First-principles data

| crystal | theory | remark | result |
|---|---|---|---|
| Ta(NH₃)Cl₄* → Ta(HCl)(NH₂)Cl₃* on the N-terminated ε-TaN(101̄1) surface | RPBE//rev-vdW-DF2 | only an estimate, as no saddle converged; further bonds break past the saddle | reaction barrier measured from the adsorbed reactant 1.74 eV |
| gas-phase dissociation Ir(EtCp) → Ir + EtCp | ωB97M-V//ωB97X-D3(BJ) | not checked against measurements; includes a large, rough spin-orbit shift | ΔE_diss(0 K) 2.90 eV |